According to r²SCAN, Ca4Ti4GeSi3O20 [P1] has an energy offset between the first and second valence bands of 0.05 eV. At the r²SCAN level, barium hexafluorogermanate [R-3m] shows an energy offset between the first and second valence bands of 0.41 eV. At the r²SCAN level, Li3InAs2 [Ibam] shows an energy offset between the first and second valence bands of 0.00 eV. According to r2SCAN+rVV10, tetragonal rubidium hexabromotellurate has an energy offset between the first and second valence bands of 0.52 eV. According to r2SCAN+rVV10, Cs2SiTe2S [C2/m] has an energy offset between the first and second valence bands of 0.02 eV. According to r2SCAN+rVV10, C7H5NSSe [P2_1/c] has an energy offset between the first and second valence bands of 0.00 eV. At the r2SCAN+rVV10 level, C5H7Br3N2 [P2_1/c] shows an energy offset between the first and second valence bands of 0.00 eV. At the r2SCAN+rVV10 level, CsAg2YBr6 [R3] shows an energy offset between the first and second valence bands of 0.03 eV. At the r2SCAN+rVV10 level, Cs2TlI3 [Immm] shows an energy offset between the first and second valence bands of 0.42 eV. According to r²SCAN, MgCuP [P4/nmm] has an energy offset between the first and second valence bands of 0.00 eV. At the r²SCAN level, KPd2(PO4)3 [R-3] shows an energy offset between the first and second valence bands of 0.00 eV. According to r2SCAN+rVV10, C10H12I8N2Te [C2/c] has an energy offset between the first and second valence bands of 0.00 eV. At the r²SCAN level, Cs2RbBiF6 [Fm-3m] shows an energy offset between the first and second valence bands of 2.17 eV. According to r2SCAN+rVV10, Rb2NaVSe4 [Fddd] has an energy offset between the first and second valence bands of 0.00 eV. At the r2SCAN+rVV10 level, C20H12N6O2 [P2_1/c] shows an energy offset between the first and second valence bands of 0.00 eV. According to r2SCAN+rVV10, chlorothiazide (C7H6O4N3S2Cl) [P1] has an energy offset between the first and second valence bands of 0.29 eV. At the r2SCAN+rVV10 level, Ba4RhNBr2 [P2/m] shows an energy offset between the first and second valence bands of 0.29 eV. According to r²SCAN, Ba2Sr(BO3)2 [R-3m] has an energy offset between the first and second valence bands of 0.13 eV. At the r²SCAN level, AgBi2InS5 [Cmc2_1] shows an energy offset between the first and second valence bands of 0.00 eV. At the r2SCAN+rVV10 level, Ba3CaSe4 [P4/mmm] shows an energy offset between the first and second valence bands of 0.00 eV. At the r²SCAN level, CuNiSbSe3 [P212121] shows an energy offset between the first and second valence bands of 0.00 eV. At the r²SCAN level, Ruddlesden–Popper Ba3Sn2O7 shows an energy offset between the first and second valence bands of 0.00 eV. According to r2SCAN+rVV10, K3PmTb2Te6 [C2/m] has an energy offset between the first and second valence bands of 0.00 eV. At the r²SCAN level, scheelite-type cesium pertechnetate [I4_1/a] shows an energy offset between the first and second valence bands of 0.00 eV. At the r²SCAN level, Cu2GeSe2S [Cmc21] shows an energy offset between the first and second valence bands of 0.02 eV. According to r²SCAN, Hf3Ni4As4 [I-42m] has an energy offset between the first and second valence bands of 0.00 eV. According to r2SCAN+rVV10, Tl2Ca(CO3)2 [R-3m] has an energy offset between the first and second valence bands of 0.12 eV. At the r²SCAN level, BaAl2Ge2O8 [C2/c] shows an energy offset between the first and second valence bands of 0.00 eV. At the r²SCAN level, Mg7SiN6 [Ibam] shows an energy offset between the first and second valence bands of 0.17 eV. At the r2SCAN+rVV10 level, KSbCl6 [C2/c] shows an energy offset between the first and second valence bands of 0.00 eV. According to r²SCAN, SrAlVO5 [C2/c] has an energy offset between the first and second valence bands of 0.00 eV. At the r2SCAN+rVV10 level, C3H9Cl3GaOP [Cc] shows an energy offset between the first and second valence bands of 0.00 eV.